DFT results

| Formula | System | Method | Remark | Energy of the substitutional Ni above the most stable state of Ni there [eV] |
|---|---|---|---|---|
| Ni diffusing along the Rh(111)/TiN(111) CSL interface (Ti termination) | periodic interface cell with 16:13 surface cells, 13.9° between the lattices, TiN strain -0.4% × -0.4% | DFT (r2SCAN) | this method missed its lab check; an idealized interface | 0.00 |